HSE06 + one-dimensional multiphonon theory gives Ge on Si's site next to a vacancy of C in 4H-SiC [P63mc] (on the hexagonal site of Si and the quasi-cubic site of C, net spin 1 μB at charge -1 and 0 μB at charge -2) (remark: depends on where the coupling is taken; such values missed their lab check badly, and real capture can be far faster) a direct multiphonon capture cross-section at 300 K (electron capture at charge -1) of 2.7e-19 cm², a direct multiphonon capture cross-section at 150 K (electron capture at charge -1) of 4.9e-20 cm², a direct multiphonon capture cross-section at 450 K (electron capture at charge -1) of 5.5e-19 cm², a direct multiphonon capture coefficient at 300 K (electron capture at charge -1) of 5.3e-12 cm³/s and an activation energy of the capture cross-section near 300 K (electron capture at charge -1) of 0.05 eV.

HISS + one-dimensional multiphonon theory with HSE06 coupling gives antimony on a lattice site adjacent to the silicon self-interstitial in silicon (magnetic moment 0 μB in charge state +1 and 1 μB in charge state 0, metastable configuration in charge states +1 and 0) (remark: from an extrapolated curve; other routes probably dominate; such values missed their lab check badly, and real capture can be far faster) a direct multiphonon capture cross-section at 300 K (electron capture at charge +1) of 6e-15 cm².

HSE06 + one-dimensional multiphonon theory predicts that oxygen on the nitrogen site adjacent to an interstitial oxygen atom in β-silicon nitride (N site type: 3 × Si at mean 1.74 Å, spin polarization 1 μB at q = -2 and 0 μB at q = -3) (remark: one charge is never the lowest (negative U); one vibration describes it poorly; the repulsion is overstated; depends on where the coupling is taken; such values missed their lab check badly, and real capture can be far faster) has a direct multiphonon capture cross-section at 300 K (electron capture at charge -2) of 4.7e-23 cm², a direct multiphonon capture cross-section at 450 K (electron capture at charge -2) of 3.8e-21 cm², a direct multiphonon capture coefficient at 300 K (electron capture at charge -2) of 6.4e-16 cm³/s and an activation energy of the capture cross-section near 300 K (electron capture at charge -2) of 0.32 eV.

r2SCAN + one-dimensional multiphonon theory with HSE06 coupling gives an oxygen divacancy in monoclinic hafnium dioxide (3-fold Hf-coordinated O site (mean distance 2.08 Å) and 3-fold Hf-coordinated O site (mean distance 2.08 Å), total magnetic moment 1 μB for q = +3 and 0 μB for q = +2) (remark: the pair isn't bound at some charges; from an extrapolated curve; other routes probably dominate; such values missed their lab check badly, and real capture can be far faster) a direct multiphonon capture cross-section at 300 K (electron capture at charge +3) of 3.3e-17 cm².